Calculations on In3GaSe4 in I-42m with PET-OMAD-S (machine-learned potential) yield an E_form of -0.4 eV atom⁻¹.

With DFT-LDA, we obtain for orthorhombic Al3B5N8 in Pmm2 (remark: doubtful: it includes the strain energy of another functional's geometry) an E_form of -1.2 eV atom⁻¹.

With GGA-PBE, we obtain for orthorhombic Ta2VSi6 in Fmmm an E_form of -0.4 eV atom⁻¹.

With GGA-PBEsol, we obtain for GeSn3O4 in P4mm (remark: doubtful: it includes the strain energy of another functional's geometry) an E_form of -1.2 eV atom⁻¹.

With PET-OMat-S+D3(BJ) (machine-learned potential), we obtain for trigonal ordered GaTe0.25Se0.5S0.25 in P3m1 an E_form of -0.5 eV atom⁻¹.

With PBE+D3(BJ), we obtain for monoclinic ordered W0.75Mo0.25S1.25Se0.75 in Pm an E_form of -0.8 eV atom⁻¹.

Calculations on monoclinic Mn5S8 in C2/m with RPBE (remark: doubtful: it includes the strain energy of another functional's geometry) yield an E_form of -0.5 eV atom⁻¹.

With GGA-PBEsol, we obtain for monoclinic NbV2RuO8 in Cm an E_form of -2.2 eV atom⁻¹.

With WC, we obtain for cubic ordered GaP0.5As0.5 in F-43m (remark: doubtful: it includes the strain energy of another functional's geometry) an E_form of -0.3 eV atom⁻¹.

When In3La (Pm-3m) is measured, the formation enthalpy is -209 kJ/mol (AuCu3 type, 298 K, calorimetry). With GGA-PBEsol, we obtain for cubic In3La in Pm-3m an E_form of -0.5 eV atom⁻¹.

With PW91, we obtain for rhombohedral Ag2NiRu in R3m (remark: doubtful: it includes the strain energy of another functional's geometry) an E_form of 0.3 eV atom⁻¹.

With GGA-PBE, we obtain for orthorhombic AlLiS2 in Pmmm an E_form of -0.9 eV atom⁻¹.

With GGA-PBE, we obtain for tetragonal NiCs3Cl5 in I4/mcm an E_form of -1.6 eV atom⁻¹.

With PET-OMat-S (machine-learned potential), we obtain for SrCo2 in Fd-3m an E_form of 0.4 eV atom⁻¹.

Calculations on orthorhombic ordered CuIn0.5Al0.5O2 in Imm2 with SevenNet-0+D3(BJ) (machine-learned potential) yield an E_form of -1.6 eV atom⁻¹.

With GGA-PBE, we obtain for monoclinic PtCoGeSi in P21 an E_form of -0.3 eV atom⁻¹.

With MACE-MPA-0 (machine-learned potential), we obtain for cubic NbCaO3 an E_form of -2.8 eV atom⁻¹.

With PBE+D3(BJ), we obtain for orthorhombic ordered Al0.25Ga0.75N in Imm2 an E_form of -0.4 eV atom⁻¹.

Calculations on trigonal Al2B4N5Sb in P3m1 with optB88-vdW (remark: doubtful: it includes the strain energy of another functional's geometry) yield an E_form of -0.7 eV atom⁻¹.

Calculations on orthorhombic Ga3Fe3N4Cl4 in Imm2 with GGA-PBEsol yield an E_form of -0.3 eV atom⁻¹.

With revTPSS, we obtain for orthorhombic Bi2Na2SO3 in Imm2 (remark: doubtful: it includes the strain energy of another functional's geometry) an E_form of -1.1 eV atom⁻¹.

With TPSS, we obtain for cubic perovskite HfPbO3 an E_form of -2.6 eV atom⁻¹.

With LAK, we obtain for orthorhombic W3Nb2 in Fmmm (remark: doubtful: it includes the strain energy of another functional's geometry) an E_form of 0.0 eV atom⁻¹.

As measured, La2O3 (A-type, P-3m1) has a formation enthalpy of -1794 kJ/mol. With r²SCAN, we obtain for orthorhombic La2O3 in Pbcn (remark: doubtful: it includes the strain energy of another functional's geometry) an E_form of -3.7 eV atom⁻¹.

With GGA-PBE, we obtain for rhombohedral Bi2Au4Na in R-3m an E_form of 0.0 eV atom⁻¹.

With r²SCAN, we obtain for InGaBiCl in P3m1 (remark: doubtful: it includes the strain energy of another functional's geometry) an E_form of -0.3 eV atom⁻¹.

Calculations on trigonal ordered InTe0.5Se0.25S0.25 in P3m1 with PET-OMAD-S+D3(BJ) (machine-learned potential) yield an E_form of -0.3 eV atom⁻¹.

Calculations on LaNi2SnPb in I4mm with GGA-PBE yield an E_form of -0.4 eV atom⁻¹.

With PET-OMat-S (machine-learned potential), we obtain for trigonal MnCrPAs in P3m1 an E_form of -0.3 eV atom⁻¹.

Calculations on tetragonal ordered PbZr0.5Ti0.5O3 in P4mm with GGA-PBEsol yield an E_form of -2.5 eV atom⁻¹.

Calculations on orthorhombic SnPbSSe in Amm2 with r2SCAN+rVV10 (remark: doubtful: it includes the strain energy of another functional's geometry) yield an E_form of -0.6 eV atom⁻¹.

Calculations on monoclinic ordered PbGe0.25Sn0.75 in Cm with r2SCAN+rVV10 yield an E_form of 0.2 eV atom⁻¹.